Compound & Space group & Case & Method & Remark & Result \\
\hline
H$_2$O* + I* → HI* + OH* on Ir(111) & - & - & RPBE//rev-vdW-DF2 & not checked against measurements & reaction energy (each species adsorbed separately) 2.00 eV \\
zinc-blende Si$_{0.5}$Ge$_{0.5}$ & - & B at an interstitial site, an ordered alloy, net spin 0 μB at charge +1 and 1 μB at charge 0, in a metastable form at charge 0 & r2SCAN meta-GGA & one charge is never the lowest (negative U) & mass-weighted displacement ΔQ between the charge states (+1/0) 1.86 amu^½ Å; largest displacement of an atom between the charge states (+1/0) 0.23 Å \\
amorphous InGaZnO$_4$ generated with a cooling rate of 270 K/ps & - & O atom (neighbours Ga at 1.78 Å (which has 3 O), Ga at 1.90 Å (4 O), In at 2.26 Å (5 O); 2.83 Å from the defect) at an O vacancy (charge +2; the missing O was bonded to 1 In, 1 Ga and 2 Zn; nearest metals In at 2.2 Å, Ga at 2.4 Å, Zn at 2.4 Å, Zn at 2.5 Å and In at 3.6 Å) & HSE06 on r2SCAN geometries & such values missed their lab check; a learned potential made the glass & quadrupole coupling C_Q of ¹⁷O 6.88 MHz; field-gradient asymmetry η 0.65 \\
aqueous-phase reaction of HF and CH3COOH with the silicon cluster model Si(OH)$_3$-SiH$_3$ that breaks the Si–Si bond & - & 3 further explicit waters, etchant at 1 mol/L, its parts already together, associative path & ωB97M-V/SMD//B3LYP-D4 & this method missed its lab check & gas-phase electronic part of the Gibbs energy barrier at 25 °C 32.2 kJ/mol; continuum solvation part of the Gibbs energy barrier at 25 °C -21.9 kJ/mol; zero-point part of the Gibbs energy barrier at 25 °C 6.4 kJ/mol; thermal enthalpy part of the Gibbs energy barrier at 25 °C 0.2 kJ/mol; entropic (-TΔS) part of the Gibbs energy barrier at 25 °C 51.3 kJ/mol \\
4H-SiC & P6$_3$mc & vacancy-Mg pair (V$_{\mathrm{C}}$–Mg$_{\mathrm{Si}}$), on the hexagonal site of Si and the quasi-cubic site of C, net spin 1 μB at charge +1 and 0 μB at charge 0 & r2SCAN meta-GGA & such values missed their lab check & relaxation energy (charge +1, from the geometry of charge 0) 0.22 eV; Huang Rhys factor (charge +1, from the geometry of charge 0) 3.3; effective phonon energy (charge +1, along the +1/0 configuration coordinate) 49 meV; relaxation energy (charge 0, from the geometry of charge +1) 0.32 eV; Huang Rhys factor (charge 0, from the geometry of charge +1) 4.6; effective phonon energy (charge 0, along the +1/0 configuration coordinate) 59 meV \\
1,2,4-triazole adsorbed on Co(0001), with a full layer of H in fcc hollows & - & coverage 1.19 per nm², intact & rev-vdW-DF2 & not checked against measurements & adsorption energy (negative if bound) -0.36 eV \\
gaseous SiI3 & - & name: triiodosilyl radical & ωB97X-D3(BJ) & - & harmonic wavenumber (mode 1 of 6 in ascending order) 70 cm-1; harmonic wavenumber (mode 2 of 6 in ascending order) 71 cm-1; harmonic wavenumber (mode 3 of 6 in ascending order) 116 cm-1; harmonic wavenumber (mode 4 of 6 in ascending order) 291 cm-1; harmonic wavenumber (mode 5 of 6 in ascending order) 431 cm-1; harmonic wavenumber (mode 6 of 6 in ascending order) 431 cm-1 \\
Si & Fd-3m & Ga substituting for Si at an extrinsic stacking fault (ESF) on (111), charge 0, with its carrier, as in a heavily doped crystal, relative to its site in the bulk & PBEsol on rescaled r2SCAN geometries (VASP) & not checked against measurements & site energy (1.2 Å from the fault's middle, in cubic stacking) -0.065 eV; site energy (2.0 Å from the fault's middle, in hexagonal stacking) -0.080 eV \\
H_i in a-In-Zn-O (In:Zn = 1:1) & - & charge +1, as a hydroxyl whose O is bonded to Zn at 2.03 Å, In at 2.22 Å, In at 2.41 Å, with the next O 1.84 Å from H & r2SCAN meta-GGA & a learned potential made the glass; this method's wavenumbers just missed their lab check & harmonic O-H stretch wavenumber 3448 cm-1; O-H bond length 0.980 Å; Bader charge of H 0.58 e \\
gaseous Si(nBu)Cl2 & - & name: butyldichlorosilicon & PBE0-D3(BJ)//ωB97X-D3(BJ) & not checked against measurements & vertical ionization energy 8.13 eV; adiabatic ionization energy 6.76 eV; vertical electron affinity 1.17 eV; anion vertical detachment energy 2.80 eV \\
dissociative attachment process e + CH$_2$Cl → H + CHCl⁻ in the gas phase & - & - & CCSD(T)//ωB97X-D3(BJ) & not checked against measurements & thermochemical threshold energy at 0 K 3.10 eV \\
activated complex in the gas-phase protolytic reaction between MoO$_2$I$_2$ and N$_2$H$_4$ that yields MoO$_2$(NH$_2$NH)I and HI & - & singlet path, step 2 of 2 & ωB97X-D3(BJ) & - & Mo-I distance (bond that the reaction breaks) 4.44 Å; Mo-I Mayer bond order (bond that the reaction breaks) 0.00; H-N distance (bond that the reaction breaks) 1.44 Å; H-N Mayer bond order (bond that the reaction breaks) 0.23; Mo-N distance (bond that the reaction forms) 2.05 Å; Mo-N Mayer bond order (bond that the reaction forms) 1.21 \\